crystal  case  theory  remark  result
Sn-for-Hf substitution in a freestanding 1T-phase HfS2 monolayer  -  rev-vdW-DF2  such values missed their lab check  (0/2+) charge transition level above the VBM -0.79 eV; (0/2+) charge transition level below the CBM 2.01 eV; (+2/0) charge transition level relative to the vacuum level -7.31 eV; (-/0) charge transition level above the VBM 1.06 eV; (-/0) charge transition level below the CBM 0.16 eV; (0/-1) charge transition level relative to the vacuum level -5.46 eV
amorphous 1:1:2 indium-gallium-zinc oxide  Zn atom (neighbours O at 1.94, 1.95 and 1.99 Å; nearest metal Zn at 2.85 Å; 1.87 Å from the defect) at an O vacancy (charge +1; the missing O was bonded to 1 In, 1 Ga and 2 Zn; nearest metals Zn at 1.9 Å, Zn at 1.9 Å, In at 2.2 Å, Ga at 2.9 Å and Ga at 3.6 Å)  LAK on r2SCAN geometries  a learned potential made the glass; it may ionize in a larger cell; this form is never the stable one in HSE06  local s spin magnetization inside the PAW sphere 0.039 electrons; spin-up minus spin-down p occupancy of the atom's PAW sphere 0.041 electrons; d contribution to the atomic spin moment inside the PAW sphere 0.007 electrons